DFT results

According to HSE06, a 2D sheet of MoS2 (uniaxial strain of -0.8% in the sheet plane, transverse to the shortest primitive vector) has an ionisation energy of 6.33 eV. According to LDA, Y2InGaO6 (R3) (remark: doubtful) has a directionally averaged hole effective mass (harmonic mean) of 2.668 m₀. At the LDA level, TiSbI (P3m1) (at 1 GPa) shows an average volume per atom of 24.6 Å^3/atom. At the PBEsol level, cubic RbCdF3 shows an ε_s of 17.6.